Interstitial Ca in Ca3SiO (Imma) was studied in HSE (remark: further charges may be stable), where its transition level above valence band (+2/+1) equals 0.58 eV, its transition level below conduction band (+2/+1) equals 0.01 eV, its transition level above valence band (+1/0) equals 0.59 eV and its transition level below conduction band (+1/0) equals 0.00 eV.
Within HSE, a hydrogen interstitial defect in Cu2CdSnTe3S (Cm, No. 8) is found to have a transition level above valence band (+1/0) of 0.71 eV and a transition level below conduction band (+1/0) of 0.02 eV.